Simulation summary

r2SCAN on HSE06 geometries predicts that a substitutional F impurity at the O site next to a substitutional C impurity at the O site (F_O–C_O) in m-hafnium oxide (charge 0, spin 1/2, on the O site with 4 Hf at a mean 2.20 Å and the O site with 3 Hf at a mean 2.08 Å, about C1 symmetry, nucleus: O with 4 Hf at 2.13 to 2.27 Å, 2.75 Å from the atom with the most spin) (remark: this charge is never the stable one; the sign means little, as η is near 1) has an electric quadrupole interaction constant eQV_zz/h of O-17 of -0.62 MHz.
r2SCAN on HSE06 geometries predicts that a substitutional Al impurity at the Si site next to a substitutional Al impurity at the Si site (Al_Si–Al_Si) in alpha-quartz silica [P3221] (charge -1, spin 1/2, about C1 symmetry, nucleus: O with 2 Al at 1.81 to 1.82 Å, with the most spin) has an electric quadrupole interaction constant eQV_zz/h of O-17 of -14.1 MHz and a Voronoi atomic spin population ρ of 0.817 electrons.